The etch step (*Si)2(*SiCl)SiCl + H2O(g) → (*Si)2(*SiCl)Si(OH) + HCl(g) (H2O replacing Cl) on silicon (100) surface in the 2×1 reconstruction with one chlorine atom at each end of every dimer (cell area 1.18 nm²) was studied in HSE06-D3(BJ)//r²SCAN+rVV10 (remark: its k-points omit Γ, so the gap may be too wide), where its E$_{LUMO}$ − E$_{vac}$ of the slab (after the step, any gaseous product desorbed) equals -4.40 eV.